Computed values

At the PET-MAD-S 1.6 (machine-learned potential) level, ScCu5 in #216 shows a shear modulus (Hill average) of 54.00 GPa, a Young's modulus (Hill average) of 139.9 GPa, an elastic constant C11 of 171.7 GPa, an elastic constant C12 of 85.06 GPa, an elastic constant C44 of 62.56 GPa and a Poisson's ratio (Hill average) of 0.295.
According to PET-OMAD-S (machine-learned potential), PbSn2ZnS4 in P2/m has a shear modulus (Hill average) of 21.78 GPa, a Young's modulus (Hill average) of 58.51 GPa, a Poisson's ratio (Hill average) of 0.343, a longitudinal speed of sound in a polycrystal of 3.900 km/s, a transverse speed of sound in a polycrystal of 1.906 km/s and an elastic Debye temperature of 227.2 K.
According to GGA-PBEsol, ScTi3Bi2P2 in P-3m1 (P3m1 order with 2% unlike pairs) has a shear modulus (Hill average) of 48.99 GPa, a Young's modulus (Hill average) of 127.0 GPa, a highest zone-centre vibration of the computed cell of 417.7 cm⁻¹, a Poisson's ratio (Hill average) of 0.296, a longitudinal speed of sound in a polycrystal of 4.819 km/s and a transverse speed of sound in a polycrystal of 2.595 km/s.
At the PET-OMat-S (machine-learned potential) level, MgMnSe2 in #115 shows a shear modulus (Hill average) of 13.45 GPa, a Young's modulus (Hill average) of 36.75 GPa, an elastic constant C11 of 68.41 GPa, an elastic constant C12 of 28.21 GPa, an elastic constant C13 of 40.22 GPa and an elastic constant C33 of 55.94 GPa.
According to PET-OMat-S (machine-learned potential), Ta3TiMn8In4 in #221 has a shear modulus (Hill average) of 74.17 GPa, a Young's modulus (Hill average) of 178.3 GPa, an elastic constant C11 of 171.3 GPa, an elastic constant C12 of 63.87 GPa, an elastic constant C44 of 92.08 GPa and a Poisson's ratio (Hill average) of 0.202.
According to MACE-MPA-0 (machine-learned potential), Mg2WMo in P4mm has a shear modulus (Hill average) of 42.87 GPa, a Young's modulus (Hill average) of 112.3 GPa, an elastic constant C11 of 201.6 GPa, an elastic constant C12 of 85.21 GPa, an elastic constant C13 of 60.65 GPa and an elastic constant C33 of 114.9 GPa.
According to PET-MAD-S 1.6 (machine-learned potential), Al7GaP2As6 in #25 has a shear modulus (Hill average) of 41.72 GPa, a Young's modulus (Hill average) of 104.4 GPa, a Poisson's ratio (Hill average) of 0.251, a Vickers hardness (empirical estimate) of 6.299 GPa, a longitudinal speed of sound in a polycrystal of 5.915 km/s and a transverse speed of sound in a polycrystal of 3.412 km/s.
At the SevenNet-l3i5 (machine-learned potential) level, Ca2CeIn9 in #139 shows a shear modulus (Hill average) of 12.58 GPa, a Young's modulus (Hill average) of 33.93 GPa, an elastic constant C11 of 56.96 GPa, an elastic constant C12 of 24.62 GPa, an elastic constant C13 of 31.12 GPa and an elastic constant C33 of 49.20 GPa.
At the PBEsol+D3 level, ZnSb2Te in #160 shows a shear modulus (Hill average) of 18.28 GPa, a Young's modulus (Hill average) of 48.36 GPa, an elastic constant C11 of 71.67 GPa, an elastic constant C12 of 35.94 GPa and an elastic constant C13 of 30.49 GPa.
According to MACE-MPA-0 (machine-learned potential), BaSrLi2P2 in #164 has a shear modulus (Hill average) of 28.40 GPa, a Young's modulus (Hill average) of 70.66 GPa, an elastic constant C11 of 92.11 GPa, an elastic constant C12 of 28.63 GPa, an elastic constant C13 of 27.75 GPa and an elastic constant C33 of 66.52 GPa.
According to GGA-PBEsol, InAlPSb in #115 (in the InGaPSb lattice) has a shear modulus (Hill average) of 29.38 GPa, a Young's modulus (Hill average) of 75.95 GPa, an elastic constant C11 of 108.9 GPa, an elastic constant C12 of 28.09 GPa and an elastic constant C13 of 47.13 GPa.
At the MACE-MPA-0 (machine-learned potential) level, 9R lithium shows a shear modulus (Hill average) of 4.92 GPa, a Young's modulus (Hill average) of 13.25 GPa, an energy relative to the bcc structure of 2.77 meV/atom, a Poisson's ratio (Hill average) of 0.347, a longitudinal speed of sound in a polycrystal of 6.032 km/s and a transverse speed of sound in a polycrystal of 2.920 km/s. Experiment gives Li (Im-3m) a longitudinal speed of sound of 6000 m/s. Experiment gives Li (bcc, Im-3m) a shear modulus of 4.3 GPa and a Poisson's ratio of 0.36 (298 K). Experiment gives Li (β (bcc, A2), Im-3m) a Young's modulus of 11.4 GPa and a transverse speed of sound of 2820 m/s.
According to EAM (force field), Zr2FeCo2 in #71 has a shear modulus (Hill average) of 61.54 GPa, a Young's modulus (Hill average) of 165.7 GPa, a Poisson's ratio (Hill average) of 0.346, a longitudinal speed of sound in a polycrystal of 5.730 km/s, a transverse speed of sound in a polycrystal of 2.781 km/s and an elastic Debye temperature of 378.4 K.
According to MACE-MPA-0 (machine-learned potential), TiWAl6 in C2/m has a shear modulus (Hill average) of 95.06 GPa, a Young's modulus (Hill average) of 234.8 GPa, a Poisson's ratio (Hill average) of 0.235, a longitudinal speed of sound in a polycrystal of 7.074 km/s, a transverse speed of sound in a polycrystal of 4.163 km/s and an elastic Debye temperature of 558.3 K.
At the PET-OMat-S (machine-learned potential) level, Hg2InBi5 in Cm (remark: doubtful: it relaxed to a cell whose proportions differ from the given one's by over 8%) shows a shear modulus (Hill average) of 5.97 GPa, a Young's modulus (Hill average) of 16.81 GPa, a Poisson's ratio (Hill average) of 0.407, a longitudinal speed of sound in a polycrystal of 1.933 km/s, a transverse speed of sound in a polycrystal of 0.765 km/s and an elastic Debye temperature of 81.51 K.
At the GGA-PBEsol level, Ti3Te2Se in #155 (in the Zr3Te2Se lattice) shows a shear modulus (Hill average) of 46.75 GPa, a Young's modulus (Hill average) of 108.0 GPa, an elastic constant C11 of 97.48 GPa, an elastic constant C12 of 19.39 GPa, an elastic constant C13 of 27.52 GPa and an elastic constant C33 of 132.1 GPa.
According to PET-OMat-S (machine-learned potential), Cd4Hg4Se7Te in #25 has a shear modulus (Hill average) of 14.11 GPa, a Young's modulus (Hill average) of 37.97 GPa, a Poisson's ratio (Hill average) of 0.345, a longitudinal speed of sound in a polycrystal of 3.044 km/s, a transverse speed of sound in a polycrystal of 1.480 km/s and an elastic Debye temperature of 157.4 K.
According to MACE-MPA-0 (machine-learned potential), Mg3Co4Ga in #123 has a shear modulus (Hill average) of 42.85 GPa, a Young's modulus (Hill average) of 112.3 GPa, an elastic constant C11 of 136.3 GPa, an elastic constant C12 of 81.05 GPa, an elastic constant C13 of 87.62 GPa and an elastic constant C33 of 107.1 GPa.
According to PET-OMAD-S (machine-learned potential), ZrTa3Si2C6 in P3m1 has a shear modulus (Hill average) of 74.62 GPa, a Young's modulus (Hill average) of 198.7 GPa, an elastic constant C11 of 320.0 GPa, an elastic constant C12 of 126.1 GPa, an elastic constant C13 of 139.4 GPa and an elastic constant C33 of 321.3 GPa.
According to PET-OMAD-S (machine-learned potential), YAu4Mg2 in #139 has a shear modulus (Hill average) of 31.64 GPa, a Young's modulus (Hill average) of 85.74 GPa, an elastic constant C11 of 159.9 GPa, an elastic constant C12 of 91.98 GPa, an elastic constant C13 of 56.56 GPa and an elastic constant C33 of 160.1 GPa.
At the EAM (force field) level, MgZrPd2 in #225 shows a shear modulus (Hill average) of 33.82 GPa, a Young's modulus (Hill average) of 93.57 GPa, an elastic constant C11 of 146.8 GPa, an elastic constant C12 of 127.1 GPa, an elastic constant C44 of 72.07 GPa and a Poisson's ratio (Hill average) of 0.383.
According to GGA-PBEsol, IrAuS4 in #10 has a shear modulus (Hill average) of 47.42 GPa, a Young's modulus (Hill average) of 114.1 GPa, a Poisson's ratio (Hill average) of 0.203, a longitudinal speed of sound in a polycrystal of 4.026 km/s and a transverse speed of sound in a polycrystal of 2.457 km/s.
At the WC level, LiNbIrAl in #216 shows a shear modulus (Hill average) of 96.94 GPa, a Young's modulus (Hill average) of 246.1 GPa, an elastic constant C11 of 258.9 GPa, an elastic constant C12 of 137.4 GPa, an elastic constant C44 of 132.7 GPa and a Poisson's ratio (Hill average) of 0.269.
At the r²SCAN level, Cs2GeCl5Br in I4mm shows a shear modulus (Hill average) of 6.68 GPa, a Young's modulus (Hill average) of 16.97 GPa, an elastic constant C11 of 22.79 GPa, an elastic constant C12 of 5.90 GPa and an elastic constant C13 of 9.05 GPa.
At the rigid-ion Morse (force field) level, Ca2Zr3O8 in C2/m shows a shear modulus (Hill average) of 43.27 GPa, a Young's modulus (Hill average) of 115.5 GPa, a Poisson's ratio (Hill average) of 0.334, a longitudinal speed of sound in a polycrystal of 6.432 km/s, a transverse speed of sound in a polycrystal of 3.209 km/s and an elastic Debye temperature of 438.1 K.
According to rev-vdW-DF2, Bi2S2Te in #160 has a shear modulus (Hill average) of 21.71 GPa, a Young's modulus (Hill average) of 54.01 GPa, an elastic constant C11 of 85.40 GPa, an elastic constant C12 of 23.17 GPa and an elastic constant C13 of 21.52 GPa.
At the MACE-MPA-0 (machine-learned potential) level, Nb2FeIr in P4/mmm shows a shear modulus (Hill average) of 32.72 GPa, a Young's modulus (Hill average) of 92.44 GPa, an elastic constant C11 of 217.7 GPa, an elastic constant C12 of 151.4 GPa, an elastic constant C13 of 161.7 GPa and an elastic constant C33 of 199.6 GPa.
According to PET-OMat-S (machine-learned potential), Pb2FeSbO6 in #225 (remark: not the ground state) has a shear modulus (Hill average) of 73.85 GPa, a Young's modulus (Hill average) of 190.2 GPa, an elastic constant C11 of 228.7 GPa, an elastic constant C12 of 110.0 GPa, an elastic constant C44 of 85.45 GPa and a Poisson's ratio (Hill average) of 0.288.
At the PET-MAD-S 1.6 (machine-learned potential) level, KZnP in #187 (in the RbZnP lattice) shows a shear modulus (Hill average) of 23.63 GPa, a Young's modulus (Hill average) of 56.97 GPa, an elastic constant C11 of 110.5 GPa, an elastic constant C12 of 27.02 GPa, an elastic constant C13 of 2.23 GPa and an elastic constant C33 of 44.31 GPa.
At the PET-OMat-S (machine-learned potential) level, Ti3NiTe6 in #148 shows a shear modulus (Hill average) of 30.79 GPa, a Young's modulus (Hill average) of 77.16 GPa, an elastic constant C11 of 92.87 GPa, an elastic constant C12 of 33.00 GPa, an elastic constant C13 of 35.33 GPa and an elastic constant C33 of 76.96 GPa.
According to PET-OMat-S (machine-learned potential), Co3Ga2In2 in #166 has a shear modulus (Hill average) of 42.41 GPa, a Young's modulus (Hill average) of 113.4 GPa, an elastic constant C11 of 181.4 GPa, an elastic constant C12 of 95.60 GPa, an elastic constant C13 of 71.79 GPa and an elastic constant C33 of 200.5 GPa.
According to SevenNet-0 (machine-learned potential), Y2Ni4AlGe3 in P-4m2 has a shear modulus (Hill average) of 30.17 GPa, a Young's modulus (Hill average) of 83.25 GPa, an elastic constant C11 of 150.0 GPa, an elastic constant C12 of 85.12 GPa, an elastic constant C13 of 105.2 GPa and an elastic constant C33 of 150.2 GPa.